Simulation summary

formula & space group & functional & remark & formation energy [eV atom⁻¹] \\
\hline
GaHg$_2$In$_3$Se$_8$ & C2, monoclinic & LDA & doubtful: it includes the strain energy of another functional's geometry & -0.43 \\
CuPt-ordered In$_{0.5}$Ga$_{0.5}$As & - & PBE & - & -0.28 \\
Al$_4$GaN$_6$Sc & Cm, monoclinic & PBEsol & - & -1.25 \\
AuCuSnBi & P3m1 & r²SCAN & - & 0.00 \\